Computed values

r²SCAN gives a (001)-oriented surface of tetragonal ScCo4Sn2Ge4 (scandium cobalt tin germanide) (#121) (8.3 Å film) an electronic density of states near the Fermi level (within about 0.2 eV) of 0.533 states/eV per atom.